Computed values

Crystal & Case & Theory & Remark & Reaction energy of the ligand's uptake [eV] \\
\hline
β-ZrF4(100) & reaction Zr* + F* + CH3OH(g) → Zr(OCH3)* + HF(g) at a top Zr atom (originally bonded to 6 F), 1.54 nm² cell & RPBE//r2SCAN+rVV10 & not checked against measurements & 0.14 \\
surface-fluorinated monoclinic HfO2(-111) (F coverage: 18.3 atoms/nm²) & reaction Hf(NMe2)* + F* + Ga(NMe2)3(g) → Hf(NMe2)2* + GaF(NMe2)2(g) at a top Hf atom (originally bonded to already come out onto the surface, 6.3 Å from its site, and has 6 F), in a rebuilt form of the surface, 1.31 nm² cell & rev-vdW-DF2//r2SCAN+rVV10 & not checked against measurements; the surface has many rebuilt forms, and lower ones may exist; the surface is metastable, as it has a lower form & 0.46 \\
α-AlF3(11-20) & reaction Al(acac)2* + F* + Sn(acac)2(g) → Al(acac)3* + SnF(acac)(g) at a top Al atom (originally bonded to 5 F), 1.39 nm² cell & RPBE//r2SCAN+rVV10 & not checked against measurements; a state may be metastable & 1.43 \\
unmodified (-111) face of monoclinic-phase HfO2 & reaction Hf* + Hhfac(g) → Hf(hfac)* + H* (on O) at a top Hf atom (originally bonded to 6 O), 1.31 nm² cell & ωB97M-V//r2SCAN+rVV10 & not checked against measurements & -3.35 \\
fluorine-passivated wurtzite ZnO(10-10) with 11.9 fluorine atoms per nm² & reaction Zn* + TMEDA(g) → Zn(TMEDA)* (TMEDA = tetramethylethylenediamine) at a top Zn atom (originally bonded to 4 F and 1 O), 1.34 nm² cell & HSE06-D3(BJ)//r2SCAN+rVV10 & not checked against measurements; a state may be metastable; the surface is metastable, as it has a lower form & -1.79 \\
bare bixbyite In2O3(111) & reaction InCl3* + PMe3(g) → InCl3(PMe3)* at a top In atom (originally bonded to 5 O), 1.78 nm² cell & rev-vdW-DF2//r2SCAN+rVV10 & not checked against measurements; a state may be metastable; the last uptake includes an O atom's return to its site & -1.05 \\
LaF3(0001) facet & reaction La(NMe2)* + F* + Ga(NMe2)3(g) → La(NMe2)2* + GaF(NMe2)2(g) at a top La atom (originally bonded to 9 F), 1.33 nm² cell & HSE06-D3(BJ)//r2SCAN+rVV10 & not checked against measurements; a state may be metastable & 0.93 \\
amorphous Al2O3 with 7.2×10¹⁴ F atoms/cm² & reaction AlCl* + F* + HCl(g) → AlCl2* + HF(g) at a top Al atom (originally bonded to 2 O and 2 F), 1.11 nm² cell & HSE06-D3(BJ)//r2SCAN+rVV10 & not checked against measurements; a state may be metastable; one patch of a glass that a learned potential made; the surface is metastable, as it has a lower form & 0.22 \\
SnF4(001) & reaction Sn* + F* + H2(g) → SnH* + HF(g) at a top Sn atom (originally bonded to 6 F), 1.65 nm² cell & RPBE//r2SCAN+rVV10 & not checked against measurements; a state may be metastable & 0.04 \\
5-coordinated surface site of ScF3 (100) & reaction Sc* + F* + HCl(g) → ScCl* + HF(g) at a top Sc atom (originally bonded to 5 F), 1.62 nm² cell & rev-vdW-DF2//r2SCAN+rVV10 & not checked against measurements & 0.13 \\
NiCl2(10-14) facet & reaction Ni(tfac)* + Cl* + Htfac(g) → Ni(tfac)2* + HCl(g) (tfac = trifluoroacetylacetonate) at a top Ni atom (originally bonded to 5 Cl), 1.44 nm² cell & r2SCAN+rVV10 & not checked against measurements & 0.16 \\
InF3(01-12) facet & reaction In* + F* + HNMe2(g) → In(NMe2)* + HF(g) at a top In atom (originally bonded to 6 F), 1.17 nm² cell & HSE06-D3(BJ)//r2SCAN+rVV10 & not checked against measurements & 0.21 \\